Simulation summary

| formula | space group | functional | number of electrons in occupied 2p states per N atom | nitrogen 2p band centre (filled states only, valence band top at zero) [eV] | number of electrons in occupied 3p states per Cl atom | chlorine 3p band centre (filled states only, valence band top at zero) [eV] |
|---|---|---|---|---|---|---|
| C14H18Cl2N2O2 | P-1 | r2SCAN+rVV10 | 3.7 | -6.01 | 5.2 | -2.80 |